Task: estimate the r²SCAN result for Ca8Mg2Ag (C2/m).
Answer: elastic constant (C11) 31.4 GPa, elastic constant (C12) 14.0 GPa, elastic constant (C13) 19.0 GPa, elastic constant (C22) 37.0 GPa, elastic constant (C23) 15.4 GPa and elastic constant (C33) 34.1 GPa

Q: What does r2SCAN+rVV10 give for HfGeTe3 (Pnma)?
A: The elastic constant (C44) is 12.2 GPa, the elastic constant (C55) is 11.7 GPa and the elastic constant (C66) is 25.4 GPa.

Task: estimate the r²SCAN result for La2CuPtO6 (C2/m, monoclinic).
Answer: elastic constant (C11) 191 GPa, elastic constant (C12) 107 GPa, elastic constant (C13) 131 GPa, elastic constant (C22) 264 GPa, elastic constant (C23) 147 GPa and elastic constant (C33) 240 GPa

Q: What does r2SCAN+U give for MgNi2O4 (Cm, monoclinic)?
A: The elastic constant (C11) is 301 GPa, the elastic constant (C12) is 137 GPa, the elastic constant (C13) is 112 GPa, the elastic constant (C22) is 281 GPa, the elastic constant (C23) is 115 GPa and the elastic constant (C33) is 304 GPa.

Q: What does r²SCAN give for TlSO3F (Pnma)?
A: The elastic constant (C44) is 3.5 GPa, the elastic constant (C55) is 7.8 GPa and the elastic constant (C66) is 11.2 GPa.

Q: What does r2SCAN+rVV10 give for C6H6BBrO2 (P-1)?
A: The elastic constant (C45) is -2.0 GPa, the elastic constant (C46) is 1.7 GPa and the elastic constant (C56) is -0.6 GPa.

Q: What does r2SCAN+rVV10 give for C3H12Ga2N2Se7 (P21)?
A: The elastic constant (C11) is 24.2 GPa, the elastic constant (C12) is 11.6 GPa, the elastic constant (C13) is 13.9 GPa, the elastic constant (C22) is 33.5 GPa, the elastic constant (C23) is 11.3 GPa and the elastic constant (C33) is 29.4 GPa.

Task: estimate the r2SCAN+rVV10 result for C3H14Cl5N (Cc, monoclinic).
Answer: elastic constant (C11) 17.1 GPa, elastic constant (C12) 5.8 GPa, elastic constant (C13) 5.3 GPa, elastic constant (C22) 14.4 GPa, elastic constant (C23) 6.2 GPa and elastic constant (C33) 17.3 GPa

Q: What does r2SCAN+rVV10 give for selenium disulfide (SeS2) (P1, triclinic)?
A: The elastic constant (C24) is 1.0 GPa, the elastic constant (C25) is 0.3 GPa, the elastic constant (C26) is 0.4 GPa, the elastic constant (C34) is -4.0 GPa, the elastic constant (C35) is -1.2 GPa and the elastic constant (C36) is -0.4 GPa.

Task: estimate the r2SCAN+rVV10 result for AgHg2InSe4 (Cm).
Answer: elastic constant (C46) -0.7 GPa

Q: What does r2SCAN+rVV10 give for SrSeS2 (C2/c, monoclinic) (remark: elastically unstable)?
A: The elastic constant (C44) is -6.5 GPa, the elastic constant (C55) is 9.0 GPa, the elastic constant (C66) is 8.6 GPa, the elastic constant (C15) is -15.1 GPa, the elastic constant (C25) is -2.5 GPa and the elastic constant (C35) is -10.8 GPa.

Q: What does r²SCAN give for ScCu2 (I4/mmm, tetragonal)?
A: The elastic constant (C11) is 142 GPa, the elastic constant (C12) is 101 GPa, the elastic constant (C13) is 86.7 GPa, the elastic constant (C33) is 180 GPa, the elastic constant (C44) is 50.9 GPa and the elastic constant (C66) is 98.6 GPa.

Task: estimate the r²SCAN result for Ba2Sb2O5 (P2_1/c, monoclinic).
Answer: elastic constant (C44) 32.9 GPa, elastic constant (C55) 23.1 GPa, elastic constant (C66) 19.7 GPa, elastic constant (C15) -9.4 GPa, elastic constant (C25) -11.9 GPa and elastic constant (C35) -17.2 GPa

Task: estimate the r²SCAN result for ordered VW1.5Mo0.5 (C2/m, monoclinic).
Answer: elastic constant (C46) -1.4 GPa

Task: estimate the r2SCAN+U result for BaWF5 (C2/c, monoclinic).
Answer: elastic constant (C11) 118 GPa, elastic constant (C12) 10.9 GPa, elastic constant (C13) 39.4 GPa, elastic constant (C22) 89.8 GPa, elastic constant (C23) 45.1 GPa and elastic constant (C33) 79.9 GPa

Q: What does r²SCAN give for Y3MgN (Cmmm, orthorhombic)?
A: The elastic constant (C11) is 132 GPa, the elastic constant (C12) is 17.0 GPa, the elastic constant (C13) is 47.6 GPa, the elastic constant (C22) is 137 GPa, the elastic constant (C23) is 48.4 GPa and the elastic constant (C33) is 126 GPa.

Task: estimate the r2SCAN+rVV10 result for AgSn2SbTe4 (P2/m, monoclinic).
Answer: elastic constant (C11) 82.7 GPa, elastic constant (C12) 34.6 GPa, elastic constant (C13) 40.5 GPa, elastic constant (C22) 79.2 GPa, elastic constant (C23) 44.6 GPa and elastic constant (C33) 68.7 GPa

Q: What does r²SCAN give for PdCu8 (I4/mmm, tetragonal)?
A: The elastic constant (C11) is 262 GPa, the elastic constant (C12) is 92.7 GPa, the elastic constant (C13) is 147 GPa, the elastic constant (C33) is 206 GPa, the elastic constant (C44) is 93.4 GPa and the elastic constant (C66) is 30.8 GPa.

Q: What does r²SCAN give for LaY2Cu2 (P4/mbm, tetragonal) (remark: elastically unstable)?
A: The elastic constant (C11) is 47.0 GPa, the elastic constant (C12) is 76.4 GPa, the elastic constant (C13) is 45.4 GPa, the elastic constant (C33) is 59.6 GPa, the elastic constant (C44) is 17.3 GPa and the elastic constant (C66) is 18.9 GPa.

Q: What does r²SCAN give for La2GaN3 (C2/c)?
A: The elastic constant (C44) is 75.8 GPa, the elastic constant (C55) is 82.0 GPa, the elastic constant (C66) is 37.3 GPa, the elastic constant (C15) is -18.5 GPa, the elastic constant (C25) is -8.2 GPa and the elastic constant (C35) is 1.3 GPa.

Q: What does r²SCAN give for Ti(SeO3)2 (P21/c)?
A: The elastic constant (C44) is 52.1 GPa, the elastic constant (C55) is 30.5 GPa, the elastic constant (C66) is 30.9 GPa, the elastic constant (C15) is 27.1 GPa, the elastic constant (C25) is 32.1 GPa and the elastic constant (C35) is 12.6 GPa.

Task: estimate the r²SCAN result for La3Pt2ZnIn3 (P-62m).
Answer: elastic constant (C11) 122 GPa, elastic constant (C12) 48.3 GPa, elastic constant (C13) 69.0 GPa, elastic constant (C33) 125 GPa and elastic constant (C44) 45.9 GPa

Task: estimate the r²SCAN result for LaIrPtGa2 (P4/nmm, tetragonal).
Answer: elastic constant (C11) 192 GPa, elastic constant (C12) 110 GPa, elastic constant (C13) 110 GPa, elastic constant (C33) 182 GPa, elastic constant (C44) 42.2 GPa and elastic constant (C66) 36.1 GPa

Q: What does r²SCAN give for La6FeGe2S14 (P3)?
A: The elastic constant (C11) is 92.9 GPa, the elastic constant (C12) is 53.6 GPa, the elastic constant (C13) is 46.4 GPa, the elastic constant (C33) is 94.3 GPa, the elastic constant (C44) is 36.9 GPa and the elastic constant (C14) is -1.5 GPa.

Q: What does r²SCAN give for Ti5NbSb2 (P-4m2, tetragonal)?
A: The elastic constant (C11) is 250 GPa, the elastic constant (C12) is 58.7 GPa, the elastic constant (C13) is 71.1 GPa, the elastic constant (C33) is 254 GPa, the elastic constant (C44) is 49.4 GPa and the elastic constant (C66) is 48.6 GPa.

Q: What does r²SCAN give for Sr2Pt2Zn3 (C2/m, monoclinic)?
A: The elastic constant (C11) is 96.4 GPa, the elastic constant (C12) is 39.1 GPa, the elastic constant (C13) is 38.2 GPa, the elastic constant (C22) is 127 GPa, the elastic constant (C23) is 76.8 GPa and the elastic constant (C33) is 98.3 GPa.

Task: estimate the r²SCAN result for Sr2AlGe (Amm2, orthorhombic).
Answer: elastic constant (C44) 26.0 GPa, elastic constant (C55) 27.6 GPa and elastic constant (C66) 37.0 GPa

Q: What does r²SCAN give for ordered In3.5Ga1.5Sn (P2/m, monoclinic) (remark: elastically unstable)?
A: The elastic constant (C44) is -0.7 GPa, the elastic constant (C55) is 6.2 GPa, the elastic constant (C66) is 8.5 GPa, the elastic constant (C15) is 0.0 GPa, the elastic constant (C25) is 3.2 GPa and the elastic constant (C35) is -1.5 GPa.

Q: What does r²SCAN give for Tb2Ni12As7 (P-6)?
A: The elastic constant (C11) is 243 GPa, the elastic constant (C12) is 133 GPa, the elastic constant (C13) is 114 GPa, the elastic constant (C33) is 234 GPa and the elastic constant (C44) is 48.4 GPa.

Q: What does r2SCAN+rVV10 give for CuMgInTe3 (Cm)?
A: The elastic constant (C44) is 21.7 GPa, the elastic constant (C55) is 19.1 GPa, the elastic constant (C66) is 12.2 GPa, the elastic constant (C15) is -2.4 GPa, the elastic constant (C25) is -5.5 GPa and the elastic constant (C35) is 7.8 GPa.

Task: estimate the r²SCAN result for Sc2ZrNi3Al3 (Amm2, orthorhombic).
Answer: elastic constant (C44) 63.6 GPa, elastic constant (C55) 86.3 GPa and elastic constant (C66) 82.8 GPa

Task: estimate the r²SCAN result for YGeSe (P4/nmm).
Answer: elastic constant (C11) 160 GPa, elastic constant (C12) 45.6 GPa, elastic constant (C13) 42.7 GPa, elastic constant (C33) 121 GPa, elastic constant (C44) 35.4 GPa and elastic constant (C66) 74.2 GPa